Simulation summary

Compound, Symmetry, Case, Functional, Remark, Result
platinum (Pt), #225, "loosely packed step along the [11-2] direction on the (111) facet, Pt atom coordinated by 9 atoms within 3.32 Å, non-reconstructed (132) vicinal with single-height steps separating terraces of width 5.5 Å", DFT (PBEsol), -, atomic shift from the bulk-truncated position perpendicular to the vicinal plane (positive toward the vacuum) 0.00 Å; mean bond strain with respect to the bulk crystal -0.9 %; occupied d-band center relative to the Fermi level -2.87 eV
titanium(III) nitride (TiN), #225, "type-B close-packed step edge with a triangular microfacet on the Ti-terminated (111) face, single-height unreconstructed steps separated by 6.0 Å terraces on (331), edge termination ranked second in stability by PBEsol at the centre of the chemical potential window, lowest coordination number 2 on Ti, 0.33 N atoms missing per period with respect to bulk and terraces, evaluated at the Ti site having 4 neighbours out to 2.53 Å", DFT (PBEsol), -, atomic shift from the bulk-truncated position perpendicular to the vicinal plane (positive toward the vacuum) -0.12 Å; mean bond strain with respect to the bulk crystal -1.7 %; occupied d-band center relative to the Fermi level -2.79 eV
titanium(IV) oxide (TiO2), #141, "(101) slab, anatase structure, 17.6 Å slab, relaxed in the 1×1 cell, cut between atomic planes 1.18 Å apart, with O outermost on both sides, for the Ti atom 1.42 Å below the outermost atom", DFT (r2SCAN), may depend on the slab's thickness, z − z_bulk (z along the outward surface normal) 0.17 Å; magnitude of the lateral shift from the unrelaxed bulk position 0.12 Å; Bader effective charge Q 2.33 e; shortest titanium-oxygen distance 1.848 Å
cobalt metal (Co), #194, "[-12-10] step on the (10-10) surface, average over 8-fold coordinated Co atoms (cutoff 2.92 Å) on the unreconstructed (40-41) vicinal surface, monolayer-high steps, 15.8 Å wide terraces with closely spaced top two planes, edge termination second lowest in PBEsol energy, with 6-fold coordinated Co as its least coordinated atom", DFT (PBEsol), -, atomic shift from the bulk-truncated position perpendicular to the vicinal plane (positive toward the vacuum) -0.08 Å; mean bond strain with respect to the bulk crystal -1.3 %; occupied d-band center relative to the Fermi level -2.05 eV; local magnetic moment 1.78 μ_B